{"compound": "VAu", "space_group": "#11", "method": "MS2", "remark": "doubtful", "D(E) averaged from about 0.2 eV below to about 0.2 eV above EF [states/eV per atom]": 0.770, "average electron speed at the Fermi level [10⁵ m/s]": 3.238}
{"compound": "NiSi (nickel monosilicide)", "space_group": "#59", "system": "+5.4% shear strain between [010] and [100]", "method": "DFT-LDA", "D(E) averaged from about 0.2 eV below to about 0.2 eV above EF [states/eV per atom]": 0.292, "average electron speed at the Fermi level [10⁵ m/s]": 5.692, "total energy per atom referenced to zero strain [meV atom⁻¹]": 14.99, "shear component of the stress tensor [GPa]": 7.995}